Computed values

Task: estimate the spin-polarised G0W0@r2SCAN result for CrSBr (Pmmn) (start: r²SCAN).
Answer: E(lowest empty d) − E_CBM (G0W0, r2SCAN starting point) 0.00 eV